DFT results

α-quartz SiO2, platinum replacing silicon, charge 0, spin 1, about C2 symmetry, nucleus: Pt with 4 O at 1.87 to 1.89 Å, part of the defect and with the most spin by PBEsol on HSE06 geometries (remark: transition-metal guests' couplings missed their lab check; the orbital term is left out, and may be large) → b(¹⁹⁵Pt) (A_∥ = a_iso + 2b) 73.2 MHz
added V atom in a-Ta36Si14N50, largest interstitial voids as initial sites, relaxed, arithmetic mean over sites by r2SCAN meta-GGA (remark: not checked against measurements; a learned potential made the glass; the glass settled further at some sites) → formation energy with μ_V = E(bulk V) -0.67 eV
H_i defect in amorphous Ga-Zn oxide, cation ratio Ga:Zn = 5:1, 174-atom supercell, sample 4 by HSE06 + transition-state theory with r²SCAN prefactors (remark: a learned potential made the glass; the activation energy is too high, to judge by measurements) → base-10 logarithm of the defect diffusivity in cm²/s at 100 °C in the +1 charge state -22.3, base-10 logarithm of the defect diffusivity in cm²/s at 200 °C in the +1 charge state -17.7, base-10 logarithm of the defect diffusivity in cm²/s at 300 °C in the +1 charge state -14.8, base-10 logarithm of the defect diffusivity in cm²/s at 400 °C in the +1 charge state -12.7
adlayer of cod on Al-terminated θ-CuAl2(001), 1.46 nm² cell, cod: 1,5-cyclooctadiene by rev-vdW-DF2 (remark: not checked against measurements) → adsorption energy per adsorbate averaged over the adlayer, 0.7 per square nanometre, negative if bound -1.29 eV, adsorption energy per adsorbate averaged over the adlayer, 2.7 per square nanometre, negative if bound -1.43 eV
bare β-Ga2O3(010), top Ga atom (originally bonded to 3 O) carrying 3 Cl and 2 NH3 (the surface has 3 H on its O atoms), 1.37 nm² cell by r²SCAN+rVV10 (remark: a state may be metastable; the surface is metastable, as it has a lower form) → atomic charge of Ga from Bader analysis 1.82 e, Σq_Bader over the ligands -1.64 e, displacement of the Ga atom toward the vacuum 2.28 Å, shortest bond distance from the Ga atom to the surface 1.94 Å, N_b(Ga–surface), remaining 1
free-standing (110) film of 7 cation layers cut from zinc blende (F-43m) GaN, Miller indices referred to a 4.5 × 4.5 × 4.5 Å cell, clean surface by HSE06 on r²SCAN+rVV10 geometries (remark: not checked against measurements; the k-mesh can miss a band edge) → mean IE of the two faces 6.46 eV, electron affinity E_vac − E_C (avg. of both sides) 3.66 eV, computed energy gap (counting any surface states) 2.80 eV
HfO2(-111) (monoclinic, hydroxylated, terminal OH 2.3/nm², bridging OH 2.3/nm²), tetrakis(dimethylamido)hafnium adsorbed, slab cell with a surface area of 1.31 nm² by r²SCAN+rVV10 → difference in cell dipole moment, after minus before adsorption (positive if its positive end points outward) 0.46 e Å, ZPE correction to the adsorption energy 0.24 eV, entropy change upon adsorption within the harmonic approximation, T = 250 °C, p = 1 bar -334 J/(mol K)
hydrogenated amorphous silicon carbonitride (SiCN:H) with 39% H (modelled as Si36N22C28H54), reaction Si-C + HCl → Si-Cl + H-C of one molecule with one Si-C bond, at one 1.92 Å bond picked for a low transition state, with the attacked Si bonded to 2 N and 2 C, and the leaving C to 1 H and 3 Si at angles of 93°, 102° and 146° to the bond by r²SCAN+rVV10 (remark: this method missed its lab check on reaction energies; the glass is a bond-switching model) → reaction energy relative to the gas-phase molecule and the pristine glass (negative = exothermic) -1.08 eV
gaseous HfF4(SMe2)⁻, doublet, in loosely held pieces, anion of: (dimethyl sulfide)tetrafluorohafnium by ωB97X-D3(BJ) → shortest hafnium–fluorine distance 1.946 Å, internuclear separation R(Hf–S) 2.520 Å
fluorinated anatase TiO2(001), with 4.7 terminal F per nm², etch step HF(g) → F (on 1 Ti) + H (on 1 O) (HF splitting its H-F bond, starting over Ti and O), A = 1.28 nm² per surface cell by HSE06-D3(BJ)//r²SCAN+rVV10 (remark: not checked against measurements) → E_a from the adsorbed state 0.16 eV, energy of the TS referenced to the separated reactants -0.11 eV, reverse barrier 0.59 eV, overall barrier (largest rise from any state to a later one) 0.16 eV
non-crystalline InGaZnO4, O atom (neighbours Ga at 1.85 Å (which has 4 O), Ga at 1.89 Å (4 O), In at 2.15 Å (6 O); 2.51 Å from the defect) at an O vacancy (charge +2; the missing O was bonded to 2 Ga and 1 Zn; nearest metals Zn at 1.6 Å, Ga at 2.3 Å, Ga at 2.3 Å, Ga at 2.6 Å and Ga at 3.2 Å) by r²SCAN ΔSCF (remark: not checked against measurements; a learned potential made the glass; without the cell's charged background, about 0.2 eV higher per unit of positive charge) → O 1s core-level shift (CLS) from the mean O binding energy in the pristine film 0.75 eV
Al2O3(0001) (α phase, clean surface), surface Al atom (bonded to 3 O, and to Cl of the adsorbate; 0.3 Å above the adsorbate-free surface's top heavy atom; one of 3 alike) beside intact adsorbed TaCl5, at a coverage of 0.73/nm² by r²SCAN ΔSCF on r²SCAN+rVV10 geometries (remark: its lab check passed, but had no case like this) → Al 2p3/2 CLS relative to the substrate component 0.23 eV, Al 2p3/2 XPS shift due to initial-state effects, measured from the substrate's own peak 0.06 eV, final-state component of the Al 2p3/2 CLS (referenced to the substrate line) 0.17 eV
clean ruthenium (0001) surface, reaction BCl3 → BCl2* + Cl* (dissociative adsorption), lateral cell area of 1.01 nm² by r²SCAN+rVV10 → transition-state interatomic distance of the B–Cl bond broken in the reaction 2.11 Å, ν_i(TS), lower bound 161 cm-1
amorphous indium-gallium oxide (1:2 In:Ga), Ga atom (bonded to 4 O; 3.75 Å from the defect) at interstitial H (charge -1; as a hydroxyl; nearest metals In at 2.4 Å, In at 2.7 Å, In at 2.7 Å, In at 2.8 Å and In at 3.0 Å) by HSE06 on r²SCAN geometries (remark: such values missed their lab check; a learned potential made the glass; it may ionize in a larger cell; metals trap two of the electrons, and in HSE06 such forms are almost never as stable as charge +1; includes a lasting rearrangement of the glass) → ⁷¹Ga quadrupole coupling constant (C_Q) 15.2 MHz
one W atom on free-standing graphene with a six-atom hole (one ring) whose 6 rim atoms are replaced by N, where it lands by r²SCAN+rVV10 → Q_B(W) 1.39 e, d_min(W–N) 2.08 Å
diamond-cubic Ge (Fd-3m), interstitial P, charge +1 by r2SCAN meta-GGA → P self-force constant along the softest principal axis 6.1 eV/Å², on-site IFC of P (intermediate axis) 12.0 eV/Å², maximum principal value of the onsite force-constant tensor Φ_ii of the phosphorus atom 15.2 eV/Å²
a free-standing (110) film of 6 cation layers cut from tetragonal (P42/nmc) Hf0.5Zr0.5O2, indexed on a 3.6 × 3.6 × 5.2 Å cell, Hf and Zr in alternate planes, with 4 H2O taken up on each face per 26 Å² cell by HSE06 on r²SCAN+rVV10 geometries (remark: the same calculation in r2SCAN+rVV10 missed its lab check) → surface energy γ (mean of both faces, relative to the crystal and free H2O at 0 K) -0.79 J/m2, [E(slab + n H2O) − E(bare slab) − n E(H2O)]/n -1.065 eV
zinc-blende GaP (F-43m), Ge on Ga's site, with the pure elements as reservoirs by HSE06 hybrid DFT (remark: a lower state may be missing; not checked against measurements) → defect formation enthalpy with the Fermi energy at midgap 1.28 eV, most stable charge state with the Fermi level at midgap 1 e, E_form at the VBM (q = +1) 0.15 eV, E_form at the VBM (q = 0) 2.15 eV, E_form at the VBM (q = -1) 4.36 eV
Rh (Fm-3m), unsupported 1.14-nm-thick nanosheet with (100) faces, made, 6-atomic-layer slab, ordered F adsorption on the top side at a coverage of 6.9 × 10¹⁴ atoms/cm², conduction along [001] at 300 K by r2SCAN meta-GGA (remark: not checked against measurements) → ballistic electrical conductance per unit width with a rigid -0.2 eV shift of the Fermi level 22.1 G₀/nm, ballistic electrical conductance per unit width with a rigid -0.1 eV shift of the Fermi level 21.1 G₀/nm, ballistic electrical conductance per unit width with a rigid +0.1 eV shift of the Fermi level 20.2 G₀/nm, ballistic electrical conductance per unit width with a rigid +0.2 eV shift of the Fermi level 19.9 G₀/nm
bare Ru(0001) vs. a-SiO2 (4.1 OH/nm²), initial uptake of tricarbonyl(trimethylenemethane)ruthenium after the inhibitor 1,3-dimethylimidazol-2-ylidene (100 Pa; a layer with a one-molecule gap in each cell wherever it stays, which leaves SiO2 with none), precursor pressure at the surface 10 Pa by transition-state theory on r²SCAN+rVV10 (no better than guessing on published processes) (remark: this method missed its lab check on sticking probabilities; first steps on ideal surfaces, not a film's selectivity; one patch of a glass that a learned potential made; the limits are for a further step that takes 1 s or no time; the reference surface relaxed to a lower form; the slab has a lower form; this approach missed its lab check on selectivity; uptake on Ru(0001) is rough; uptake on SiO2 may be too high) → lower bound on the base-10 logarithm of the uptake rate on Ru(0001) relative to SiO2 at 250 °C 2.3, lower bound on the base-10 logarithm of the uptake rate on Ru(0001) relative to SiO2 at 350 °C 2.0, maximum log10 ratio of uptake rates, Ru(0001) over SiO2, at 250 °C (upper bound) 3.8, maximum log10 ratio of uptake rates, Ru(0001) over SiO2, at 350 °C (upper bound) 5.3
Mg in place of Ti at the head-to-tail 90° domain wall on (101) in tetragonal PbTiO3, charge -2, defect at (0.5, 0.5, 0.5) of the non-polar parent's cell, one defect per 89 Å² of wall by r²SCAN+rVV10 (remark: not checked against measurements; the periodic cell distorts the wall's potential step; uncorrected for its images' field, which can attract the wall) → domain-wall binding energy of the defect (positive = bound) 0.155 eV, abs(ΔE) between the two domains 0.001 eV
reaction TiCl4* + Al* → TiCl3* + AlCl* on Al-terminated γ-TiAl(110) by optB88-vdW//rev-vdW-DF2 (remark: the same calculation in rev-vdW-DF2 missed its lab check; the saddle is only one stage's, and another may be higher; DFT didn't follow the whole path) → activation energy E_a (reference: reactants adsorbed separately) 0.19 eV
a-WO3 surface (4.1 OH nm⁻²) representing the native oxide of tungsten, reaction Ru(cymene)(chd) → C16H21Ru* + H* (by C-H scission; Ru(cymene)(chd) = (1,3-cyclohexadiene)(p-cymene)ruthenium), surface cell area 1.46 nm², p = 10 Pa by transition-state theory on optB88-vdW//r²SCAN+rVV10 (remark: r2SCAN+rVV10 missed its lab check on sticking probabilities; a lower path may exist; an electron probably moves on adsorption; one patch of a glass that a learned potential made; the adsorbed molecule is an ion; the product can fall back, so it assumes a further step that takes 1 s; with estimated vibrations) → common logarithm of the net per-site reaction rate in s⁻¹ at 150 °C, competition from other reactions ignored -16.3, common logarithm of the net per-site reaction rate in s⁻¹ at 250 °C, competition from other reactions ignored -15.0, common logarithm of the net per-site reaction rate in s⁻¹ at 350 °C, competition from other reactions ignored -15.2, common logarithm of the net per-site reaction rate in s⁻¹ at 450 °C, competition from other reactions ignored -15.2
process e⁻ + GaH(OH2) → Ga(OH2)⁻ + H (DEA, gas phase, product anion as loosely associated fragments) by ωB97M-V//ωB97X-D3(BJ) (remark: not checked against measurements) → thermochemical threshold E_th(0 K) 2.52 eV